Crystal	Space group	Method	Remark	Result
Hf3O3N2	Cm	r2SCAN	signs depend on the cell's orientation	electro-optic coefficient r42 -0.53 pm/V; electro-optic coefficient r51 -0.28 pm/V; electro-optic coefficient r13 -0.21 pm/V; electro-optic coefficient r33 -0.06 pm/V
CdMg4S5	I-4m2, tetragonal	r2SCAN	signs depend on the cell's orientation	electro-optic coefficient r51 0.67 pm/V; electro-optic coefficient r13 0.58 pm/V
ZnNa2Ge2S6	Cc, monoclinic	r2SCAN	signs depend on the cell's orientation	electro-optic coefficient r62 1.55 pm/V; electro-optic coefficient r21 1.54 pm/V; electro-optic coefficient r11 1.11 pm/V; electro-optic coefficient r13 -0.86 pm/V; electro-optic coefficient r51 -0.81 pm/V; electro-optic coefficient r53 -0.56 pm/V
Al3CuSe5	P1, triclinic	r2SCAN	signs depend on the cell's orientation	electro-optic coefficient r52 0.97 pm/V; electro-optic coefficient r61 -0.86 pm/V; electro-optic coefficient r12 -0.80 pm/V; electro-optic coefficient r22 0.54 pm/V; electro-optic coefficient r23 0.45 pm/V; electro-optic coefficient r13 -0.44 pm/V
MgInAlO4	P4122	r2SCAN	signs depend on the cell's orientation	electro-optic coefficient r41 0.02 pm/V
K2S3	Cmc21	r²SCAN and r²SCAN+rVV10	signs depend on the cell's orientation	electro-optic coefficient r33 13.2 pm/V; electro-optic coefficient r51 10.0 pm/V; electro-optic coefficient r13 7.88 pm/V; electro-optic coefficient r23 1.76 pm/V; electro-optic coefficient r42 1.73 pm/V
BeCd2O3	Cmc21, orthorhombic	r2SCAN	signs depend on the cell's orientation	electro-optic coefficient r33 -3.25 pm/V; electro-optic coefficient r13 2.40 pm/V; electro-optic coefficient r51 1.69 pm/V; electro-optic coefficient r23 0.96 pm/V; electro-optic coefficient r42 0.58 pm/V
SnBi2CaO6	R3, rhombohedral	r2SCAN	signs depend on the cell's orientation	electro-optic coefficient r51 -12.6 pm/V; electro-optic coefficient r13 -11.8 pm/V; electro-optic coefficient r33 -11.0 pm/V; electro-optic coefficient r22 -7.65 pm/V; electro-optic coefficient r41 -3.78 pm/V; electro-optic coefficient r11 -3.59 pm/V
CaYAl3O7	Cmm2	r2SCAN	signs depend on the cell's orientation	electro-optic coefficient r51 0.49 pm/V; electro-optic coefficient r33 0.43 pm/V; electro-optic coefficient r42 -0.40 pm/V; electro-optic coefficient r13 0.29 pm/V; electro-optic coefficient r23 0.07 pm/V
Ga2Ag2Te3S	C2, monoclinic	r²SCAN and r²SCAN+rVV10	signs depend on the cell's orientation	electro-optic coefficient r63 -4.41 pm/V; electro-optic coefficient r12 4.29 pm/V; electro-optic coefficient r52 -4.00 pm/V; electro-optic coefficient r41 -3.95 pm/V; electro-optic coefficient r43 -3.94 pm/V; electro-optic coefficient r32 -3.72 pm/V
LaCaNS	R3m, rhombohedral	r2SCAN	signs depend on the cell's orientation	electro-optic coefficient r22 -2.98 pm/V; electro-optic coefficient r33 -2.93 pm/V; electro-optic coefficient r13 -1.11 pm/V; electro-optic coefficient r51 -0.39 pm/V
BaCl2O6	Fdd2, orthorhombic	r2SCAN	signs depend on the cell's orientation	electro-optic coefficient r33 -2.44 pm/V; electro-optic coefficient r42 1.55 pm/V; electro-optic coefficient r51 1.35 pm/V; electro-optic coefficient r23 0.92 pm/V; electro-optic coefficient r13 -0.45 pm/V